Simulation summary

CaTi2Ga4 (I4/mmm); vdW-DF3-opt2; ΔEf: -0.47 eV per atom
Ti2TaW5 (C2/m); LDA (remark: doubtful: it includes the strain energy of another functional's geometry); E_mix (ref. TiW3 and TiTa3, both Immm): 2.709 meV/atom
Mg7In (Fm-3m); PET-MAD-S 1.6 (machine-learned potential); longitudinal sound speed in the polycrystalline material: 4.976 km s⁻¹; polycrystalline transverse sound velocity: 2.672 km s⁻¹; Debye temperature from elastic wave velocities: 313.9 K
YTi2N3 (I4/mmm), at 6 GPa; rMS-RPBEl; cell volume per atom: 11.1 A^3/atom